low-cristobalite SiO2(101) (single-silanol coverage: 4.9 nm⁻²), band of the Hf-N stretch of N bonded to two C and Hf (mixed with the N-C stretch of CH2 bonded to C and N; the 2nd highest in wavenumber of 3 such; one mode per cell) at the reacting site after the step O-H* + Hf(NEtMe)4 → O-Hf(NEtMe)3* + HNEtMe, 1.6 nm² cell by r²SCAN+rVV10 (remark: not checked against measurements; the product may have lower forms) -> infrared intensity (per cell, field normal to the surface) 2.0 km/mol